| Crystal | System | Functional | E_vac − E_CBM [eV] |
|---|---|---|---|
| Sn2SiGeSe8 | sheet | PBEsol+D3(BJ) | 5.51 |